When the reaction Zr(py)* + pyridine(g) → Zr(py)2* (py = pyridine) at a top Zr atom (originally bonded to 6 F; already out on the surface, 6.4 Å from its lattice site) on m-ZrO₂(-111) fluorinated to 18.0 F per nm² (rebuilt surface structure, A_cell = 1.33 nm²) is calculated with RPBE//r²SCAN+rVV10 (remark: not checked against measurements; crowded by its periodic images; includes a rearrangement of the surface; the surface has many rebuilt forms, and lower ones may exist; the surface is metastable, as it has a lower form), the reaction energy of the ligand's uptake is -0.45 eV.
We ran RPBE//r²SCAN+rVV10 on the reaction Al(CF3COO)* + F* + CF3COOH(g) → Al(CF3COO)2* + HF(g) at a top Al atom (originally bonded to 3 O and 3 F) on (0001) surface of fluorinated α-Al₂O₃, 15.3 F atoms/nm² (1.37 nm² surface cell) (remark: not checked against measurements; a state may be metastable) and found that its reaction energy of the ligand's uptake is 1.79 eV.